Simulation summary

According to transition-state theory on r2SCAN+rVV10 (no better than guessing on published processes), the initial uptake of bis(cyclopentadienyl)ruthenium after the inhibitor butanethiol (100 Pa; a layer with a one-molecule gap in each cell wherever it stays) on bare TiN(100) vs. amorphous SiO$_2$ (4.1 OH nm⁻²) (precursor partial pressure 10 Pa) (remark: this method missed its lab check on sticking probabilities; first steps on ideal surfaces, not a film's selectivity; one patch of a glass that a learned potential made; the limits are for a further step that takes 1 s or no time; the slab has a lower form; this approach missed its lab check on selectivity; uptake on TiN(100) may be too low) has a lower limit of log10 of the uptake rate on TiN(100) over that on SiO2 (150 °C) of -25.9, a lower limit of log10 of the uptake rate on TiN(100) over that on SiO2 (250 °C) of -23.0, a lower limit of log10 of the uptake rate on TiN(100) over that on SiO2 (350 °C) of -19.9, a upper limit of log10 of the uptake rate on TiN(100) over that on SiO2 (150 °C) of -23.3, a upper limit of log10 of the uptake rate on TiN(100) over that on SiO2 (250 °C) of -19.6 and a upper limit of log10 of the uptake rate on TiN(100) over that on SiO2 (350 °C) of -17.1.